Simulation summary

| Formula | Space group | Case | Functional | Remark | Effective activation energy at 300 °C of diffusion by the Si vacancy, formation plus migration (in the basal plane) [eV] | Effective activation energy at 300 °C of diffusion by the W vacancy, formation plus migration (in the basal plane) [eV] | Effective activation energy at 300 °C of diffusion by the W antisite-vacancy pair, formation plus migration (in the basal plane) [eV] | Effective activation energy at 300 °C of diffusion by the Si interstitial, formation plus migration (in the basal plane) [eV] |
|---|---|---|---|---|---|---|---|---|
| tungsten disilicide | I4/mmm | 0.2 atomic percent excess silicon | PBEsol + dilute-defect thermodynamics | the same calculation in r2SCAN missed its lab check on diffusion in compounds; may not be converged with the cell's size | 3.66 | 5.96 | 10.35 | 5.33 |